DFT results

| formula | symmetry | case | method | remark | result |
|---|---|---|---|---|---|
| AlN (aluminium nitride) | - | substitutional Ta on the Al site, charge +2, no free-carrier scattering, 1e20 defects/cm³ | PBEsol (partly with r²SCAN force constants) + T-matrix and Boltzmann transport | the same calculation in r2SCAN missed its lab check on dopants that give free carriers; the defect's scattering is probably a little low | lattice thermal conductivity perpendicular to the c axis at 300 K 94.1 W/mK; lattice contribution to the thermal conductivity in the c direction at 300 K 97.0 W/mK |
| β-Si3N4 | P63/m | Fe on Si's site, charge -2, 4 unpaired electrons, no free-carrier scattering, averaged over directions | r²SCAN + T-matrix and Boltzmann transport | this method missed its lab check on dopants that give free carriers; the defect's scattering is probably a little low; leaves out scattering by the defect's spin or reorientation; may not be converged in the phonon mesh; this method makes the pure crystal's conductivity far too high | lattice thermal conductivity at 300 K for a defect concentration of 1 × 10¹⁷ cm⁻³ 204 W/mK; lattice thermal conductivity (LTC) with 1 × 10^18 defects/cm^3 at T = 300 K 194 W/mK; phonon thermal conductivity at 300 K and a defect density of 1 × 10¹⁹ cm⁻³ 146 W/mK; κ_latt(300 K) at a defect concentration of 1×10²⁰ cm⁻³ 66.7 W/mK |
| cubic diindium trioxide | - | substitutional N on the O site, charge +3, 2 unpaired electrons, N relaxed off the site, no free-carrier scattering | PBEsol (partly with r²SCAN force constants) + T-matrix and Boltzmann transport | the same calculation in r2SCAN missed its lab check on dopants that give free carriers; the defect's scattering is probably a little low; leaves out scattering by the defect's spin or reorientation; rough, as it's largely extrapolated to long waves; rough, as an atom is too loosely held to be harmonic | lattice thermal conductivity (LTC) with 1 × 10^21 defects/cm^3 at T = 300 K 3.45 W/mK |
| sapphire (aluminum(III) oxide) | - | C interstitial, charge +4, no free-carrier scattering, averaged over directions | r²SCAN + T-matrix and Boltzmann transport | this method missed its lab check on dopants that give free carriers; the defect's scattering is probably a little low | lattice thermal conductivity at 300 K for a defect concentration of 1 × 10¹⁷ cm⁻³ 39.5 W/mK; lattice thermal conductivity (LTC) with 1 × 10^18 defects/cm^3 at T = 300 K 39.3 W/mK; phonon thermal conductivity at 300 K and a defect density of 1 × 10¹⁹ cm⁻³ 37.7 W/mK; κ_latt(300 K) at a defect concentration of 1×10²⁰ cm⁻³ 29.1 W/mK; lattice thermal conductivity (LTC) with 1 × 10^21 defects/cm^3 at T = 300 K 15.7 W/mK |
| GaN (gallium mononitride) | - | substitutional Ir on the Ga site, charge +2, no free-carrier scattering, 1e20 defects/cm³, averaged over directions | HSE06 (partly with r²SCAN force constants) + T-matrix and Boltzmann transport | the same calculation in r2SCAN missed its lab check on dopants that give free carriers; the defect's scattering is probably a little low; from a small supercell, whose images affect the defect strongly | phonon thermal conductivity at 300 K with defect-induced force-constant changes but no mass difference 149 W/mK |
| monoclinic hafnium(IV) oxide | No. 14 | substitutional H on the O site, threefold O site, charge -1, H relaxed off the site, no free-carrier scattering, 1e20 defects/cm³, averaged over directions | HSE06 (partly with r²SCAN force constants) + T-matrix and Boltzmann transport | the same calculation in r2SCAN missed its lab check on dopants that give free carriers; the change in the bonds probably reaches beyond the atoms calculated; the host's anharmonic force constants fit less well than usual; rough, as an atom is too loosely held to be harmonic | lattice thermal conductivity κL at 300 K in the mass-only approximation for defect scattering 13.0 W/mK |
| 4H-carborundum | - | substitutional H on the C site, 4H polytype, quasi-cubic (k) C site, charge +1, H relaxed off the site, no free-carrier scattering, averaged over directions | HSE06 (partly with r²SCAN force constants) + T-matrix and Boltzmann transport | the same calculation in r2SCAN missed its lab check on dopants that give free carriers; the defect's scattering is probably a little low; rough, as it's largely extrapolated to long waves; from a small supercell, whose images affect the defect strongly; rough, as an atom is too loosely held to be harmonic | lattice thermal conductivity (LTC) with 1 × 10^21 defects/cm^3 at T = 300 K 38.7 W/mK |
| AlSb (aluminium antimonide) | - | substitutional C on the Al site, charge +1, no free-carrier scattering, 1e20 defects/cm³ | PBEsol (partly with r²SCAN force constants) + T-matrix and Boltzmann transport | the same calculation in r2SCAN missed its lab check on dopants that give free carriers; the defect's scattering is probably a little low | phonon thermal conductivity at 300 K with defect-induced force-constant changes but no mass difference 25.6 W/mK |
| zinc-blende BP | F-43m | Mo on B's site, charge +1, 2 unpaired electrons, no free-carrier scattering | PBEsol (partly with r²SCAN force constants) + T-matrix and Boltzmann transport | the same calculation in r2SCAN missed its lab check on dopants that give free carriers; leaves out scattering by the defect's spin or reorientation; rough, as it's largely extrapolated to long waves; from a small supercell, whose images affect the defect strongly | lattice thermal conductivity (LTC) with 1 × 10^21 defects/cm^3 at T = 300 K 36.1 W/mK |
| BN (boron nitride) | No. 216 | substitutional Mo on the B site, charge +1, 2 unpaired electrons, no free-carrier scattering, 1e20 defects/cm³ | PBEsol (partly with r²SCAN force constants) + T-matrix and Boltzmann transport | the same calculation in r2SCAN missed its lab check on dopants that give free carriers; leaves out scattering by the defect's spin or reorientation; from a small supercell, whose images affect the defect strongly | lattice thermal conductivity κL at 300 K in the mass-only approximation for defect scattering 346 W/mK |
| GaP (gallium monophosphide) | - | substitutional Zn on the Ga site, charge -1, no free-carrier scattering, 1e20 defects/cm³ | HSE06 (partly with r²SCAN force constants) + T-matrix and Boltzmann transport | the same calculation in r2SCAN missed its lab check on dopants that give free carriers | lattice thermal conductivity κL at 300 K in the mass-only approximation for defect scattering 113 W/mK |
| Si (elemental silicon) | - | Fe interstitial, neutral, 2 unpaired electrons | PBEsol (partly with r²SCAN force constants) + T-matrix and Boltzmann transport | the same calculation in r2SCAN missed its lab check; leaves out scattering by the defect's spin or reorientation; from a small supercell, whose images affect the defect strongly | lattice thermal conductivity at 300 K for a defect concentration of 1 × 10¹⁷ cm⁻³ 131 W/mK; lattice thermal conductivity (LTC) with 1 × 10^18 defects/cm^3 at T = 300 K 129 W/mK; phonon thermal conductivity at 300 K and a defect density of 1 × 10¹⁹ cm⁻³ 117 W/mK; κ_latt(300 K) at a defect concentration of 1×10²⁰ cm⁻³ 77.7 W/mK; lattice thermal conductivity (LTC) with 1 × 10^21 defects/cm^3 at T = 300 K 34.1 W/mK |
| rutile tin(IV) oxide | - | substitutional Ga on the Sn site, charge -1, no free-carrier scattering, averaged over directions | PBEsol (partly with r²SCAN force constants) + T-matrix and Boltzmann transport | the same calculation in r2SCAN missed its lab check on dopants that give free carriers; the defect's scattering is probably a little low | lattice thermal conductivity at 300 K for a defect concentration of 1 × 10¹⁷ cm⁻³ 38.4 W/mK; lattice thermal conductivity (LTC) with 1 × 10^18 defects/cm^3 at T = 300 K 38.3 W/mK; phonon thermal conductivity at 300 K and a defect density of 1 × 10¹⁹ cm⁻³ 38.0 W/mK; κ_latt(300 K) at a defect concentration of 1×10²⁰ cm⁻³ 35.2 W/mK; lattice thermal conductivity (LTC) with 1 × 10^21 defects/cm^3 at T = 300 K 23.3 W/mK |
| ZnInGaO4 (IGZO) | No. 160 | substitutional Na on the Ga site, ordered model, charge -2, no free-carrier scattering, 1e20 defects/cm³, averaged over directions | PBEsol (partly with r²SCAN force constants) + T-matrix and Boltzmann transport | the same calculation in r2SCAN missed its lab check on dopants that give free carriers; the real, disordered material conducts heat much less well | lattice thermal conductivity κL at 300 K in the mass-only approximation for defect scattering 22.7 W/mK |
| zinc-blende InP | F-43m | Nb on In's site, charge +2, no free-carrier scattering, 1e20 defects/cm³ | HSE06 (partly with r²SCAN force constants) + T-matrix and Boltzmann transport | the same calculation in r2SCAN missed its lab check on dopants that give free carriers; from a small supercell, whose images affect the defect strongly | lattice thermal conductivity κL at 300 K in the mass-only approximation for defect scattering 63.5 W/mK |
| InAs (indium monoarsenide) | - | substitutional Hf on the In site, charge +1, no free-carrier scattering, 1e20 defects/cm³ | r²SCAN + T-matrix and Boltzmann transport | this method missed its lab check on dopants that give free carriers; the defect's scattering is probably a little low; the host's gap nearly or wholly closes in this functional | lattice thermal conductivity at 300 K with a boundary scattering length of 20 nm 2.88 W/mK; lattice thermal conductivity at 300 K with a boundary scattering length of 100 nm 5.87 W/mK; lattice thermal conductivity at 300 K with a boundary scattering length of 1000 nm 10.9 W/mK |
| ZnO (zinc monoxide) | - | Zn vacancy, charge -2, no free-carrier scattering, 1e20 defects/cm³ | PBEsol (partly with r²SCAN force constants) + T-matrix and Boltzmann transport | the same calculation in r2SCAN missed its lab check on dopants that give free carriers; the defect's scattering is probably a little low; a lower structure may have been missed; this charge state may not be the stable one; rough, as an atom is too loosely held to be harmonic | lattice thermal conductivity perpendicular to the c axis at 300 K 19.9 W/mK; lattice contribution to the thermal conductivity in the c direction at 300 K 24.3 W/mK |
| InN (indium mononitride) | - | substitutional Zn on the In site, charge -1, no free-carrier scattering, 1e20 defects/cm³, averaged over directions | HSE06 (partly with r²SCAN force constants) + T-matrix and Boltzmann transport | the same calculation in r2SCAN missed its lab check on dopants that give free carriers; the defect's scattering is probably a little low | phonon thermal conductivity at 300 K with defect-induced force-constant changes but no mass difference 94.2 W/mK |
| C | Fd-3m | interstitial As, charge +2, 1 unpaired electron, no free-carrier scattering | r²SCAN + T-matrix and Boltzmann transport | this method missed its lab check on dopants that give free carriers; leaves out scattering by the defect's spin or reorientation | lattice thermal conductivity at 300 K for a defect concentration of 1 × 10¹⁷ cm⁻³ 2300 W/mK; lattice thermal conductivity (LTC) with 1 × 10^18 defects/cm^3 at T = 300 K 2050 W/mK; phonon thermal conductivity at 300 K and a defect density of 1 × 10¹⁹ cm⁻³ 1200 W/mK; κ_latt(300 K) at a defect concentration of 1×10²⁰ cm⁻³ 382 W/mK |
| cubic boron monoarsenide | - | As vacancy, charge +1, no free-carrier scattering | HSE06 (partly with r²SCAN force constants) + T-matrix and Boltzmann transport | the same calculation in r2SCAN missed its lab check on dopants that give free carriers; from a small supercell, whose images affect the defect strongly; a lower structure may have been missed; this charge state may not be the stable one | lattice thermal conductivity at 300 K for a defect concentration of 1 × 10¹⁷ cm⁻³ 1550 W/mK; lattice thermal conductivity (LTC) with 1 × 10^18 defects/cm^3 at T = 300 K 1130 W/mK; phonon thermal conductivity at 300 K and a defect density of 1 × 10¹⁹ cm⁻³ 374 W/mK; κ_latt(300 K) at a defect concentration of 1×10²⁰ cm⁻³ 98.8 W/mK |
| zinc-blende GeSi | F-43m | Ta on Ge's site, ordered model, charge -1, 2 unpaired electrons, no free-carrier scattering, 1e20 defects/cm³ | HSE06 (partly with r²SCAN force constants) + T-matrix and Boltzmann transport | the same calculation in r2SCAN missed its lab check on dopants that give free carriers; leaves out scattering by the defect's spin or reorientation; from a small supercell, whose images affect the defect strongly; the real, disordered material conducts heat much less well | lattice thermal conductivity κL at 300 K in the mass-only approximation for defect scattering 52.5 W/mK; phonon thermal conductivity at 300 K with defect-induced force-constant changes but no mass difference 54.7 W/mK |
| monoclinic zirconium(IV) oxide | No. 14 | substitutional Zn on the Zr site, charge -2, no free-carrier scattering, 1e20 defects/cm³, averaged over directions | r²SCAN + T-matrix and Boltzmann transport | this method missed its lab check on dopants that give free carriers; the defect's scattering is probably a little low; the host's anharmonic force constants fit less well than usual | phonon thermal conductivity at 300 K with defect-induced force-constant changes but no mass difference 8.30 W/mK |
| AlAs (aluminium arsenide) | - | substitutional Si on the As site, charge -1, no free-carrier scattering, 1e20 defects/cm³ | PBEsol (partly with r²SCAN force constants) + T-matrix and Boltzmann transport | the same calculation in r2SCAN missed its lab check on dopants that give free carriers | lattice thermal conductivity κL at 300 K in the mass-only approximation for defect scattering 51.4 W/mK |
| MgO (magnesium monoxide) | - | substitutional C on the Mg site, charge +2, C relaxed off the site, no free-carrier scattering | PBEsol (partly with r²SCAN force constants) + T-matrix and Boltzmann transport | the same calculation in r2SCAN missed its lab check on dopants that give free carriers; the defect's scattering is probably a little low | lattice thermal conductivity at 300 K for a defect concentration of 1 × 10¹⁷ cm⁻³ 54.2 W/mK; lattice thermal conductivity (LTC) with 1 × 10^18 defects/cm^3 at T = 300 K 53.9 W/mK; phonon thermal conductivity at 300 K and a defect density of 1 × 10¹⁹ cm⁻³ 50.8 W/mK; κ_latt(300 K) at a defect concentration of 1×10²⁰ cm⁻³ 35.4 W/mK; lattice thermal conductivity (LTC) with 1 × 10^21 defects/cm^3 at T = 300 K 15.0 W/mK |